Computed values

When Au1 Ba1 F1 S1 in P4/nmm, No. 129 is calculated with r²SCAN+rVV10, the net magnetization is 0.00 Bohr magnetons per atom.

We ran r²SCAN+rVV10 on Hf5 N1 Si3 in P63/mcm, No. 193 and found that its net magnetization is 0.00 Bohr magnetons per atom.

We ran r2SCAN on B2 SmZn (remark: 4f moments left out) and found that its net magnetization is 0.00 Bohr magnetons per atom. When it is measured, the saturation moment per atom is 0.0275 μB (spontaneous magnetization, magnetic measurements).

When MgBe2As2 in P-3m1 is calculated with HSE06, the net magnetization is 0.00 Bohr magnetons per atom.

When cubic perovskite AgMgF3 in Pm-3m is calculated with HSE06, the net magnetization is 0.00 Bohr magnetons per atom.

We ran r2SCAN on Rh1 S1 Sb1 in P213, No. 198 and found that its net magnetization is 0.00 Bohr magnetons per atom.

When P8 Ru1 in C2/m, No. 12 is calculated with r2SCAN, the net magnetization is 0.00 Bohr magnetons per atom.

When Ba2 La1 P2 in P-3m1, No. 164 is calculated with PBE, the net magnetization is 0.00 Bohr magnetons per atom.

When Na3PS4 (sodium tetrathiophosphate) in Pmn21, No. 31 is calculated with r²SCAN+rVV10, the net magnetization is 0.00 Bohr magnetons per atom.

We ran r2SCAN on In1 Li3 P2 in I-42d, No. 122 and found that its net magnetization is 0.00 Bohr magnetons per atom.

We ran r²SCAN+rVV10 on Cl4 I2 K2 Te1 in C2/m, No. 12 and found that its net magnetization is 0.00 Bohr magnetons per atom.

We ran r2SCAN on Rh1 Ru1 Zr4 in I422, No. 97 and found that its net magnetization is 0.00 Bohr magnetons per atom.

We ran r2SCAN on ScPdH in P4/mmm and found that its net magnetization is 0.00 Bohr magnetons per atom.

When Pb2 Po1 Se1 in R-3m, No. 166 is calculated with r²SCAN+rVV10, the net magnetization is 0.00 Bohr magnetons per atom.

When Ac1 Cd2 Pd2 in I4/mmm, No. 139 is calculated with r2SCAN, the net magnetization is 0.00 Bohr magnetons per atom.

When Ba1 Ca1 O6 Sn2 in Pmc21, No. 26 is calculated with HSE06, the net magnetization is 0.00 Bohr magnetons per atom.